First-principles data

We ran PBE+D3(BJ) on Mo2S2SeTe (space group Pm) and found that its ΔHf is -0.72 eV atom⁻¹.

We ran GGA-PBEsol on Pb12S10TeSe (space group C2/m) (remark: doubtful: it includes the strain energy of another functional's geometry) and found that its E_mix (ref. Pb6S5Se and Pb6S5Te, both P2/m) is 0.920 meV atom⁻¹.

When the (0001) face of lonsdaleite Ge (slab thickness 13.2 Å, H-passivated) is calculated with HSE03, the theoretical minimum direct band gap is 0.618 eV.

When arsenic incorporated on the sulfur sublattice (As_{S}) (4-fold site) in a sheet of SrBiS2F (x_As = 12.5%) is calculated with GGA-PBEsol, the theoretical energy of the lowest unoccupied state relative to the highest occupied state is 0.000 eV.

When monoclinic Ge2BiSbS5 (space group No. 8) is calculated with GGA-PBEsol (remark: doubtful: the cell and its end members may not have kept one structure), the E_mix (ref. Ge2Sb2S5 and Ge2Bi2S5, both Cm) is 1.797 meV atom⁻¹.

We ran PBE0@PBE on tetragonal SiGeO4 (space group No. 115) and found that its theoretical bandgap energy is 5.53 eV.

When the (001) surface of CoFe (space group P2/c) (3.4 Å film) is calculated with PET-OMat-S (machine-learned potential), the surface energy γ is 2.50 J/m².

We ran GGA-PBEsol on a neutral Pt-on-Ni antisite in PtNiSi2 (space group Pmc21) (32-atom cell) and found that its density of electronic states g(E) within roughly 0.4 eV on either side of the Fermi level is 0.264 states/eV per atom.

When a freestanding sheet of monoclinic Sn2AsPCl2 (space group No. 6) (number of layers: 3) is calculated with PBEsol+D3(BJ) (remark: doubtful), the E_vac − E_VBM is 4.07 eV.

When the (010) face of monoclinic Ga3AlP2As2 (space group No. 8) (8.0 Å thick) is calculated with GGA-PBE, the ⟨dNN⟩ is 2.387 Å, the film thickness measured between the outermost atomic centers is 6.671 Å and the minimum atomic pair distance r_min is 2.350 Å.

We ran vdW-DF-cx on cubic Na4BrF3 (space group No. 221) and found that its orientationally averaged effective hole mass (harmonic average) is 1.843 m₀, its shear modulus (VRH average) is 19.76 GPa, its Young's modulus (Voigt–Reuss–Hill average) is 48.38 GPa, its ν_VRH is 0.225, its aggregate compressional wave velocity VP is 4.561 km s⁻¹ and its vt (polycrystal) is 2.719 km s⁻¹.

When the (100) face of tetragonal In4AlAs5 (space group No. 119) (4.3 Å thick) is calculated with GGA-PBEsol, the theoretical minimum direct band gap is 1.446 eV.

We ran r2SCAN+rVV10 on the neutral lanthanum vacancy (V_{La}) in hexagonal LaCl3 (24-site supercell, μ_La at the La-rich limit) (remark: doubtful: it includes the strain energy of another functional's geometry) and found that its energy of formation is 14.30 eV.

When the (010) face of orthorhombic GaAl2N3 (space group No. 44) (18.7 Å thick) is calculated with GGA-PBEsol, the electron affinity (EA) is 3.31 eV.

We ran GGA-PBEsol on the (110) face of β-CsCl (7.3 Å thick) and found that its ⟨dNN⟩ is 3.385 Å, its film thickness measured between the outermost atomic centers is 4.708 Å and its minimum atomic pair distance r_min is 3.384 Å.

When a neutral Li interstitial in Ge3Sn (space group P-4m2) (32-atom cell) is calculated with optB88-vdW, the density of electronic states g(E) within roughly 0.4 eV on either side of the Fermi level is 0.161 states/eV per atom.

When a film, in (110) orientation, of Al2Cu (with a thickness of about 12 Å) is calculated with GGA-PBE, the theoretical bandgap energy is 0.00 eV.

We ran GGA-PBEsol on the (010) face of orthorhombic Fe3Co (space group No. 65) (4.0 Å thick) and found that its surface energy γ is 2.69 J/m².

When N substituting for O in CdIn2O4 (space group I41/amd) (1 in 16) is calculated with GGA-PBEsol, the cell parameter a is 6.511 Å, the c lattice constant is 9.237 Å, the average bond length at the dopant site (4 nearest neighbors) is 2.187 Å and the ΔV/V (per-atom volumes) is 0.318 %.

When the (10-10) face of wurtzite InSb (15.9 Å thick) is calculated with r²SCAN, the theoretical minimum direct band gap is 0.726 eV. Measurements on bulk InSb (zincblende, F-43m) find a band gap of 0.17 eV (300 K).

When w-InN is calculated with GGA-PBE, the cell parameter a is 3.583 Å, the c lattice constant is 5.791 Å, the mass density is 6.647 g/cm³, the ⟨dNN⟩ is 2.184 Å and the minimum atomic pair distance r_min is 2.184 Å. Measurements on InN (P63mc) find a = 3.548 Å (hexagonal) and a density of 6.89 g/cm³ (298 K, Archimedean displacement).

When the (010) face of cotunnite-type CaH2 (7.1 Å thick) is calculated with HSE, the E_vac − E_VBM is 4.99 eV.

We ran GGA-PBE on the (001) face of monoclinic FeAsS (space group No. 14) (8.0 Å thick) (remark: doubtful) and found that its work function Φ is 4.86 eV.

We ran LDA on monoclinic HSnPO3 (space group No. 9) and found that its theoretical minimum direct band gap is 3.472 eV.

When the (11-20) face of rhombohedral CdBe4S3Se2 (space group No. 160) (7.2 Å thick) is calculated with LAK, the electron affinity (EA) is 3.13 eV.

We ran r²SCAN on the (10-10) surface of MgZnSe2 (space group R-3m) (7.7 Å film) and found that its surface energy γ is 0.66 J/m².

We ran GGA-PBE on the (11-20) face of hexagonal GaP (7.8 Å thick) and found that its ⟨dNN⟩ is 2.342 Å, its film thickness measured between the outermost atomic centers is 6.187 Å and its minimum atomic pair distance r_min is 2.319 Å.

We ran GGA-PBE on gallium incorporated on the silicon sublattice (Ga_{Si}) (4-fold site) in γ-Si3N4 (space group No. 227) (substituted fraction x = 1/12) and found that its cell parameter a is 7.848 Å, its average bond length at the dopant site (4 nearest neighbors) is 1.912 Å and its ΔV/V (per-atom volumes) is 2.328 %.

When the neutral titanium vacancy (V_{Ti}) in orthorhombic Ba2ZrTiO6 (space group No. 25) (40-atom host supercell, chemical potentials taken from the elemental phases) is calculated with MACE-MPA-0+D3(BJ) (machine-learned potential), the energy of formation is 13.83 eV.

When a freestanding sheet of orthorhombic Ge2PBr (space group No. 31) (number of layers: 2) is calculated with r²SCAN, the theoretical minimum direct band gap is 1.400 eV.

When nickel incorporated on the titanium sublattice (Ni_{Ti}) in tetragonal BaSrTiSnO6 (space group No. 82) (substituted fraction x = 1/4) is calculated with GGA-PBEsol, the substitution energy is 8.76 eV.

When a neutral sulfur-on-lithium antisite (S_{Li}) (site 2 of 4) in trigonal NaLiS2 (space group No. 156) (48-atom host supercell, chemical potentials taken from the elemental phases) is calculated with MACE-MPA-0 (machine-learned potential), the energy of formation is 3.18 eV.